Relaxed structures from a DFT study of a Ge dangling bond (backed by three Ge) near the interface of GeO2 on Ge(001)

They can include metastable forms and reference structures, such as a clean host or a free molecule. Learned potentials proposed many of the starting structures, and made any amorphous part.

A reaction's end (Ge124H6O63), relaxed in HSE06:
193
Lattice="11.3532 0 0 0 11.3532 0 0.4811 -0.3806 28.5721" pbc="T T T"
O 5.012 4.828 0.141
H 4.322 9.288 0.063
O 5.802 0.551 0.571
O 8.585 8.23 0.814
O 3.162 2.817 0.853
H 11.165 5.413 1.025
Ge 7.21 1.346 1.315
Ge 2.03 7.415 1.289
Ge 9.771 9.463 1.336
Ge 1.967 1.64 1.444
Ge 4.282 4.015 1.528
Ge 10.189 4.349 1.531
Ge 3.855 9.153 1.496
Ge 7.459 7.103 1.656
Ge 0.197 8.374 2.666
Ge 3.044 11.163 2.708
Ge 8.601 11.175 2.659
Ge 0.177 2.733 2.758
Ge 5.915 2.765 2.833
Ge 2.942 5.621 2.753
Ge 5.735 8.338 2.855
Ge 8.743 5.58 3.024
Ge 10.07 1.246 4.09
Ge 4.486 1.234 4.156
Ge 1.551 4.18 4.193
Ge 7.184 9.841 4.172
Ge 1.522 9.859 4.15
Ge 7.262 4.149 4.313
Ge 4.398 6.892 4.276
Ge 10.218 7.025 4.269
Ge 3.022 2.706 5.525
Ge 8.71 2.671 5.599
Ge 2.962 8.406 5.576
Ge 8.677 8.439 5.563
Ge 0.111 11.235 5.588
Ge 5.814 5.525 5.707
Ge 0.201 5.563 5.684
Ge 5.851 11.235 5.657
Ge 1.572 1.314 6.958
Ge 10.103 4.118 7.028
Ge 7.274 7.007 7.003
Ge 4.402 9.8 7.015
Ge 10.066 9.825 7.038
Ge 7.286 1.288 7.051
Ge 4.397 4.077 7.056
Ge 1.609 6.986 7.066
Ge 2.978 -0.108 8.386
Ge 0.183 2.71 8.43
Ge 8.673 5.564 8.402
Ge 0.145 8.39 8.437
Ge 5.844 8.396 8.434
Ge 5.85 2.691 8.455
Ge 3.009 5.538 8.466
Ge 8.677 11.231 8.486
Ge 4.397 1.276 9.838
Ge 7.265 4.159 9.826
Ge 1.586 9.82 9.815
Ge 10.126 1.299 9.868
Ge 1.577 4.121 9.88
Ge 4.451 6.955 9.86
Ge 10.076 6.962 9.852
Ge 7.24 9.81 9.888
Ge 8.705 2.769 11.225
Ge 3.019 8.41 11.22
Ge 0.192 -0.146 11.26
Ge 5.777 -0.135 11.275
Ge 3.016 2.699 11.285
Ge 5.852 5.529 11.284
Ge 11.496 5.546 11.269
Ge 8.665 8.373 11.288
Ge 7.214 1.376 12.561
Ge 1.591 6.998 12.613
Ge 1.636 1.229 12.694
Ge 4.425 4.123 12.722
Ge 10.103 4.138 12.725
Ge 7.232 6.955 12.71
Ge 4.39 9.78 12.734
Ge 10.126 9.795 12.671
Ge 8.612 -0.068 13.883
Ge 11.555 2.634 14.056
Ge 5.85 2.696 14.139
Ge 3.012 5.631 14.054
Ge 8.66 5.57 14.131
Ge 5.809 8.369 14.15
Ge 11.582 8.37 14.102
Ge 2.979 11.162 14.226
Ge 10.044 1.23 15.364
Ge 1.542 4.209 15.385
Ge 7.236 9.935 15.36
Ge 4.771 0.924 15.521
Ge 10.123 6.985 15.511
Ge 7.252 4.145 15.565
Ge 4.272 7.058 15.622
Ge 1.559 9.734 15.715
H 3.756 1.888 16.514
Ge 9.13 8.971 16.52
Ge 10.895 10.748 16.697
Ge 8.949 2.873 16.786
Ge 11.291 5.319 16.849
Ge 5.657 5.491 16.862
Ge 3.113 3.337 17.049
Ge 6.406 0.035 17.177
O 10.109 4.092 17.289
Ge 3.004 8.461 17.316
O 4.528 4.248 17.509
O 8.425 8.809 18.147
H 0.609 5.682 18.156
O 6.418 6.409 18.172
O 10.879 0.133 18.322
O 8.502 2.154 18.339
Ge 4.856 9.804 18.315
O 2.332 2.723 18.483
O 2.121 7.48 18.592
O 3.99 11.079 19.22
O 10.711 7.536 19.32
O 6.829 3.927 19.592
Ge 9.22 8.415 19.641
O 5.515 8.725 19.589
Ge 6.388 7.232 19.721
Ge 8.309 3.006 19.835
Ge 0.985 8.021 19.817
O 1.128 9.755 19.776
Ge 11.095 10.81 19.904
Ge 2.619 3.017 20.187
O 9.735 3.94 20.181
O 3.939 4.135 20.283
O 7.99 7.476 20.418
O 9.713 9.878 20.466
Ge 5.584 4.421 20.73
O 1.222 3.838 20.784
Ge 4.011 0.218 20.872
O 5.682 6.147 20.914
O 11.469 0.767 20.957
O 2.888 1.535 21.035
O 8.071 1.907 21.163
O 5.618 0.731 21.318
Ge 10.957 3.895 21.417
O 1.226 7.533 21.473
O 3.551 10.231 21.873
Ge 6.604 1.918 22.11
O 5.941 3.536 22.19
O 10.815 5.427 22.188
O 10.637 2.712 22.648
O 5.701 8.404 22.587
Ge 11.244 1.081 22.658
Ge 0.408 6.734 22.802
Ge 4.442 9.496 23.167
O 10.138 -0.089 23.262
O 3.408 2.883 23.613
O 1.319 1.01 23.658
O 6.993 1.521 23.742
O 7.709 6.419 23.713
O 10.451 7.574 23.651
Ge 6.12 7.168 23.774
O 1.705 6.273 23.881
H 3.929 3.585 24.015
O 4.671 6.147 23.959
O 3.245 8.626 24.09
O 5.053 10.813 24.134
Ge 3.188 6.944 24.541
Ge 6.574 0.1 24.645
Ge 2.114 2.254 24.586
Ge 9.237 6.723 24.615
O 7.938 10.367 24.611
Ge 9.54 -0.294 24.895
O 0.992 3.545 24.901
O 10.043 5.257 25.133
O 6.031 8.214 25.182
O 10.431 9.78 25.649
H 9.524 0.995 25.691
O 2.816 1.528 26.008
Ge 11.239 4.312 25.988
O 8.716 7.61 26.039
O 6.421 0.657 26.292
O 3.081 6.713 26.271
Ge 7.082 7.997 26.538
O 1.676 10.238 26.458
O 10.383 3.015 26.801
Ge 11.54 9.464 26.923
O 0.491 7.757 26.953
Ge 2.661 0.171 27.07
O 0.855 5.12 27.206
O 6.391 6.595 27.298
Ge 1.749 6.626 27.427
O 6.882 9.44 27.498
O 4.192 10.779 27.461
Ge 5.93 10.926 27.553
O 8.109 4.325 27.678
Ge 9.359 3.213 28.217
Ge 6.949 5.399 28.445
O 1.793 0.67 28.498
O 8.626 1.643 28.546
O 10.865 9.917 28.472
